crystal & symmetry & case & method & V/N [Å³ per atom] \\
\hline
magnesium selenide (MgSe) & No. 160 & uniaxial strain ε = +3% along [1-100] & r2SCAN & 26.5 \\
BeOsGe & No. 107 & - & LAK & 12.3 \\
BaSrSb & No. 129 & - & PBEsol & 38.6 \\
CuYSn & No. 186 & - & HSE06 & 21.6 \\